Formula & Symmetry & Functional & Net magnetic moment [μB per atom] \\
\hline
Li3Cr4O8 & P1 & r²SCAN+U & 0.3 \\